{"formula": "tetragonal Rh4Pt4Sb", "sg": "I4/mmm", "xc": "r2SCAN", "4d orbital population per Rh atom (occupied states)": 8.3, "rhodium 4d band centre (filled states only, Fermi level at zero) [eV]": -2.64, "5d orbital population per Pt atom (occupied states)": 8.9, "platinum 5d band centre (filled states only, Fermi level at zero) [eV]": -3.62, "5s orbital population per Sb atom (occupied states)": 1.4, "antimony 5s band centre (filled states only, Fermi level at zero) [eV]": -11.24}
{"formula": "Hf3TaB4", "sg": "Pm", "xc": "r2SCAN", "5d orbital population per Hf atom (occupied states)": 3.0, "hafnium 5d band centre (filled states only, Fermi level at zero) [eV]": -2.43, "5d orbital population per Ta atom (occupied states)": 3.8, "tantalum 5d band centre (filled states only, Fermi level at zero) [eV]": -2.49, "2p orbital population per B atom (occupied states)": 2.6, "boron 2p band centre (filled states only, Fermi level at zero) [eV]": -3.61}
{"formula": "tetragonal ordered TiNiPdIn0.5Al0.5", "sg": "P-4m2", "xc": "r2SCAN", "5s orbital population per In atom (occupied states)": 1.2, "indium 5s band centre (filled states only, Fermi level at zero) [eV]": -6.69, "5p orbital population per In atom (occupied states)": 2.7, "indium 5p band centre (filled states only, Fermi level at zero) [eV]": -3.27, "3p orbital population per Al atom (occupied states)": 2.6, "aluminum 3p band centre (filled states only, Fermi level at zero) [eV]": -3.47}
{"formula": "orthorhombic Sr4SbAsN", "sg": "Cmcm", "xc": "r2SCAN+rVV10", "4p orbital population per As atom (occupied states)": 4.8, "arsenic 4p band centre (filled states only, Fermi level at zero) [eV]": -0.72, "2p orbital population per N atom (occupied states)": 4.6, "nitrogen 2p band centre (filled states only, Fermi level at zero) [eV]": -1.22}
{"formula": "Rb2O2", "sg": "Cmce", "xc": "r2SCAN", "4p orbital population per Rb atom (occupied states)": 6.0, "occupied Rb 4p band centre relative to the VBM [eV]": -10.98, "2p orbital population per O atom (occupied states)": 4.7, "occupied O 2p band centre relative to the VBM [eV]": -2.48}
{"formula": "orthorhombic Ca3Al2Ge3", "sg": "Cmcm", "xc": "r2SCAN", "3p orbital population per Al atom (occupied states)": 2.2, "aluminum 3p band centre (filled states only, Fermi level at zero) [eV]": -4.28, "4s orbital population per Ge atom (occupied states)": 1.5, "germanium 4s band centre (filled states only, Fermi level at zero) [eV]": -8.43, "4p orbital population per Ge atom (occupied states)": 3.6, "germanium 4p band centre (filled states only, Fermi level at zero) [eV]": -2.55}
{"formula": "orthorhombic Li4La3Ge4", "sg": "Immm", "xc": "r2SCAN", "4p orbital population per Ge atom (occupied states)": 3.3, "germanium 4p band centre (filled states only, Fermi level at zero) [eV]": -1.37}
{"formula": "monoclinic Cs2Pb3F8", "sg": "C2/m", "xc": "r2SCAN", "2p orbital population per F atom (occupied states)": 5.7, "occupied F 2p band centre relative to the VBM [eV]": -2.63}
{"formula": "tetragonal Y2Pt3AgGa4", "sg": "P-4m2", "xc": "r2SCAN", "4s orbital population per Ga atom (occupied states)": 1.2, "gallium 4s band centre (filled states only, Fermi level at zero) [eV]": -7.02, "4p orbital population per Ga atom (occupied states)": 2.3, "gallium 4p band centre (filled states only, Fermi level at zero) [eV]": -3.35}
{"formula": "orthorhombic Cs3ClF6", "sg": "Immm", "xc": "r2SCAN", "5p orbital population per Cs atom (occupied states)": 5.9, "occupied Cs 5p band centre relative to the VBM [eV]": -5.70, "3p orbital population per Cl atom (occupied states)": 3.5, "occupied Cl 3p band centre relative to the VBM [eV]": -6.25, "2p orbital population per F atom (occupied states)": 5.6, "occupied F 2p band centre relative to the VBM [eV]": -2.66}
{"formula": "rhombohedral Tl2InSbBr6", "sg": "R3", "xc": "r2SCAN+rVV10", "6s orbital population per Tl atom (occupied states)": 2.0, "occupied Tl 6s band centre relative to the VBM [eV]": -4.58, "6p orbital population per Tl atom (occupied states)": 0.8, "5s orbital population per In atom (occupied states)": 1.8, "occupied In 5s band centre relative to the VBM [eV]": -2.70, "5p orbital population per In atom (occupied states)": 1.0}
{"formula": "monoclinic SrSn(PO4)2", "sg": "C2/c", "xc": "r2SCAN", "5s orbital population per Sn atom (occupied states)": 0.6, "occupied Sn 5s band centre relative to the VBM [eV]": -8.15, "5p orbital population per Sn atom (occupied states)": 0.9, "occupied Sn 5p band centre relative to the VBM [eV]": -5.66, "3p orbital population per P atom (occupied states)": 1.1, "occupied P 3p band centre relative to the VBM [eV]": -4.87}
{"formula": "La2Pd3AuSn2", "sg": "P3m1", "xc": "r2SCAN", "5d orbital population per La atom (occupied states)": 2.1, "lanthanum 5d band centre (filled states only, Fermi level at zero) [eV]": -2.59, "4f orbital population per La atom (occupied states)": 0.2, "lanthanum 4f band centre (filled states only, Fermi level at zero) [eV]": -2.24, "4d orbital population per Pd atom (occupied states)": 9.3, "palladium 4d band centre (filled states only, Fermi level at zero) [eV]": -3.12}
{"formula": "triclinic Ca2Cr2O7", "sg": "P-1", "xc": "r2SCAN+U", "3d orbital population per Cr atom (occupied states)": 3.9, "occupied Cr 3d band centre relative to the VBM [eV]": -4.97, "2p orbital population per O atom (occupied states)": 4.9, "occupied O 2p band centre relative to the VBM [eV]": -4.06}
{"formula": "tetragonal La2InSi2", "sg": "P4/mbm", "xc": "r2SCAN", "5p orbital population per In atom (occupied states)": 1.8, "indium 5p band centre (filled states only, Fermi level at zero) [eV]": -2.42, "3p orbital population per Si atom (occupied states)": 2.8, "silicon 3p band centre (filled states only, Fermi level at zero) [eV]": -2.47}
{"formula": "Sc4BiAsTe2", "sg": "P2/m", "xc": "r2SCAN", "5p orbital population per Te atom (occupied states)": 4.7, "tellurium 5p band centre (filled states only, Fermi level at zero) [eV]": -4.13}